crystal; case; method; remark; log10 of an upper bound on the high-pressure rate constant in s⁻¹ at 200 °C; log10 of an upper bound on the high-pressure rate constant in s⁻¹ at 300 °C; log10 of an upper bound on the high-pressure rate constant in s⁻¹ at 400 °C
the gas-phase reaction GaCl2(acac) → GaCl(acac) + Cl; acac: acetylacetonato; a collision-limit estimate on PBE0-D3(BJ); not checked against measurements; -30.3; -21.9; -16.1
gas-phase reaction GaCl2(NC4H8) → GaCl2 + NC4H8; NC4H8: pyrrolidino; a collision-limit estimate on r2SCAN-D4//PBE0-D3(BJ); not checked against measurements; -10.7; -5.4; -1.6